6H-SiC, under biaxial strain of +3% in the (11-20) plane, other dimensions fixed
functional: DD-RSH-CAM
calculated band gap: 2.91 eV
expt.: unstrained SiC (6H, P63mc): band gap = 2.9 eV (300 K, indirect)